fluorinated α-Al2O3(0001), with 10.2 F per nm², reaction Al* + 3 F* + 2 SiH4(g) → Al vacancy + AlH2F(g) + 2 SiH3F(g) at a top Al atom (originally bonded to 3 F and 3 O), in a rebuilt form of the surface, 1.37 nm² cell by rev-vdW-DF2//r²SCAN+rVV10 (remark: r2SCAN+rVV10 missed its lab check on which materials etch; the starting site has a lower form; the surface has many rebuilt forms, and lower ones may exist) -> ΔE_overall per atom removed 5.11 eV
(10-14) surface of NiCl2, reaction Ni* + 2 Cl* + 2 CNCH3(g) → Ni vacancy + NiCl2(CNCH3)2(g) at a top Ni atom (originally bonded to 5 Cl), 1.44 nm² surface cell by rev-vdW-DF2//r²SCAN+rVV10 (remark: not checked against measurements; another spin state is close in energy) -> ΔE_overall per atom removed -0.34 eV